DFT results

r2SCAN+rVV10 predicts that AlCl3 adsorbed on bare Co(0001) (coverage 1.19 per nm², intact) (remark: this method missed its lab check; at best metastable, as a reacted form is lower in r2SCAN+rVV10) has an E$_{ads}$ (vs. ½ Al$_2$Cl$_6$) of -1.18 eV. r2SCAN+rVV10 gives BH$_3$/Si(100)-(2×1) with OH and H on opposite ends of each dimer and every OH on the same side of the row (molecular adsorption, coverage 0.85 nm⁻²) (remark: not checked against measurements) an E$_{ads}$ (vs. ½ B$_2$H$_6$) of -0.09 eV. HSE06-D3(BJ)//r2SCAN+rVV10 predicts that the reaction As2(g) → As2* (adsorption of a growth species) on clean Ge-terminated Si(001)-(2×1) (periodic surface cell, 2.36 nm²) (remark: not checked against measurements) has a ΔE$_{ads}$ (negative when energetically favorable) of -3.15 eV. RPBE-D3(0) on r2SCAN+rVV10 geometries gives one H2 molecule on free-standing monolayer h-BN with a single B vacancy (remark: r2SCAN+rVV10 missed its lab check on the few such cases measured; the molecule can also react with the sheet) a physical adsorption energy (negative = energetically favorable) of -0.086 eV. RPBE on rescaled rev-vdW-DF2 geometries gives Si adsorbed on Cu(111) (2.0 Si/nm², most stable site) (remark: the same calculation in rev-vdW-DF2 missed its lab check on pure metals) an adsorption energy (Si taken from solid Si, negative if exothermic) of 0.71 eV. RPBE-D3//r2SCAN+rVV10 gives AlMe2Cl adsorbed on hydroxylated α-Al2O3(0001), with 15.3 bridging OH per nm² (molecular adsorption, coverage 0.73 nm⁻²) (remark: not checked against measurements) an E(adsorbate/surface) − E(surface) − ½E([AlMe2Cl]2) of -1.20 eV. HSE06-D3//r2SCAN+rVV10 gives BH3 adsorbed on β-Si3N4(0001) with 6.0 NH2 and 6.0 NH per nm² (coverage 0.67 per nm², intact) (remark: not checked against measurements) an E$_{ads}$ (vs. ½ B$_2$H$_6$) of -0.74 eV. rev-vdW-DF2 on r2SCAN+rVV10 geometries predicts that one molecule of N$_2$ on a freestanding graphene monolayer missing one six-membered ring, with one hydrogen atom on each of the 6 pore-edge atoms (remark: r2SCAN+rVV10 missed its lab check on the few such cases measured) has a physical adsorption energy (negative = energetically favorable) of -0.136 eV. ωB97M-V//r2SCAN+rVV10 gives the reaction GaCH3(g) → GaCH3* (adsorption of a growth species) on clean GaN(10-10) (1.32 nm² cell) (remark: not checked against measurements) a ΔE$_{ads}$ (negative when energetically favorable) of -2.41 eV. RPBE on rescaled rev-vdW-DF2 geometries predicts that C* on Si-terminated Mo$_3$Si(110) (1.5 C/nm², most stable site) (remark: the same calculation in rev-vdW-DF2 missed its lab check on pure metals) has a C adsorption energy relative to gas-phase CH$_4$ − 2 H$_2$ (negative = exothermic) of 2.70 eV.